DFT results

Y2CuS (No. 63) was studied in DFT-r2SCAN, where its volume equals 21.6 Å³/atom.

Within DFT-HSE06, CaAgF5 (No. 2) (species: F2, floor: F2 1.2) (remark: the crystal is unstable) is found to have an energy to give off F2 of 0.15 eV per molecule.

ThCr2Si2 (No. 139) was studied in DFT-r2SCAN, where its bulk modulus equals 116 GPa.

Within r2SCANh, BiInO4 (No. 65) is found to have a formation energy of -1.27 eV/atom.

The (100) surface of RbUO3 (Pm-3m) was studied in DFT-r2SCAN, where its surface energy equals 0.86 J/m2.

Within r2SCAN+U, NaCrF4 (No. 14) is found to have a theoretical least direct gap of 3.59 eV.

Within G₀W₀@HSE06, Pr2SnSi2S8 (No. 9) (remark: 4f levels left out) is found to have a least direct gap by G0W0 from HSE06 of 3.60 eV and an excess of the least direct gap over the band gap by G0W0 from HSE06 of 0.00 eV.

Within DFT-r2SCAN, Ba3Sc2O6 (I4/mmm) is found to have a density of 5.38 g/cm³, an energy above competing phases of -11 meV/atom and a cohesive energy of 6.16 eV/atom.

Within DFT-r2SCAN, Zn4Si2O7(OH)2 (Cm) is found to have a net magnetic moment of 0.00 μB/atom.

Sn5Te6 (R-3m) was studied in r2SCAN+rVV10, where its formation energy equals -0.27 eV/atom.

SrAu2SnS4 (No. 23) was studied in the RPA on formation and cohesion (on r2SCAN's orbitals), where its cohesive energy by the RPA equals 3.58 eV per atom.

Nb3SeS3 (P21/m) was studied in DFT-r2SCAN, where its volume equals 19.9 Å³/atom.